DFT results

BaHfWN$_{4}$ (P2$_{1}$/m) by r2SCAN → electron occupation of the 2p subshell per nitrogen atom 4.2, occupied N 2p band center relative to the valence band maximum -2.38 eV
YTiIrO$_{6}$ (C2/c) by r2SCAN → electron occupation of the 4d subshell per yttrium atom 1.0, occupied Y 4d band center relative to the valence band maximum -4.15 eV, electron occupation of the 3d subshell per titanium atom 1.9, occupied Ti 3d band center relative to the valence band maximum -4.32 eV, electron occupation of the 5d subshell per iridium atom 6.3, occupied Ir 5d band center relative to the valence band maximum -4.47 eV
Pd$_{2}$AsSe$_{3}$ (C2/m) by r2SCAN → electron occupation of the 4p subshell per selenium atom 4.2, occupied Se 4p band centre relative to E$_{F}$ -3.63 eV
ZrGeTeSe$_{3}$ (Cmc2$_{1}$) by r2SCAN+rVV10 → electron occupation of the 5p subshell per tellurium atom 4.2, occupied Te 5p band center relative to the valence band maximum -2.54 eV, electron occupation of the 4p subshell per selenium atom 4.3, occupied Se 4p band center relative to the valence band maximum -3.24 eV
Co(C$_{4}$H$_{6}$N$_{8}$)(N$_{3}$)$_{2}$ (P$\bar{1}$) by r2SCAN+rVV10 → electron occupation of the 1s subshell per hydrogen atom 0.6, occupied H 1s band center relative to the valence band maximum -7.43 eV
Sc$_{4}$ZrIn (Pmmm) by r2SCAN → electron occupation of the 5p subshell per indium atom 2.7, occupied In 5p band centre relative to E$_{F}$ -2.05 eV
C$_{20}$H$_{14}$I$_{2}$N$_{4}$O$_{2}$ (P$\bar{1}$) by r2SCAN+rVV10 → electron occupation of the 2p subshell per nitrogen atom 3.5, occupied N 2p band center relative to the valence band maximum -5.37 eV, electron occupation of the 5p subshell per iodine atom 4.6, occupied I 5p band center relative to the valence band maximum -2.53 eV
CsAuI2Br (I4/mmm) by r2SCAN+rVV10 → electron occupation of the 4p subshell per bromine atom 5.5, occupied Br 4p band center relative to the valence band maximum -2.25 eV
K$_{2}$PtTe$_{3}$O$_{12}$ (R$\bar{3}$m) by r2SCAN → electron occupation of the 5p subshell per tellurium atom 1.2, occupied Te 5p band center relative to the valence band maximum -6.67 eV, electron occupation of the 2p subshell per oxygen atom 5.0, occupied O 2p band center relative to the valence band maximum -3.42 eV
Ti2MnNiPt2Al2 (P-4m2) by r2SCAN → electron occupation of the 5d subshell per platinum atom 8.9, occupied Pt 5d band centre relative to E$_{F}$ -5.04 eV, electron occupation of the 3p subshell per aluminum atom 2.6, occupied Al 3p band centre relative to E$_{F}$ -4.18 eV
La$_{3}$C$_{2}$I$_{3}$ (C222$_{1}$) by r2SCAN+rVV10 → electron occupation of the 5d subshell per lanthanum atom 2.0, electron occupation of the 4f subshell per lanthanum atom 0.2, occupied La 4f band center relative to the valence band maximum -2.42 eV, electron occupation of the 2p subshell per carbon atom 3.0, occupied C 2p band center relative to the valence band maximum -3.80 eV, electron occupation of the 5p subshell per iodine atom 5.2
La$_{6}$IrPt$_{5}$ (C2/m) by r2SCAN → electron occupation of the 5d subshell per platinum atom 9.0, occupied Pt 5d band centre relative to E$_{F}$ -3.29 eV